Calculated properties

crystal & symmetry & case & theory & remark & E_vac − E_VBM [eV] \\
\hline
Ca3SiO & Pnma, No. 62 & (001)-oriented surface, top layer 2 Ca, then Ca, from the bulk band edges & r²SCAN & The ionisation energy lies outside the usual range, so it may be wrong & 1.7 \\